First-principles data

Crystal, Space group, Method, Electron band mass [m₀]
GeH3Cl (chlorogermane), Cmc2_1, r2SCAN+D3(BJ), 0.56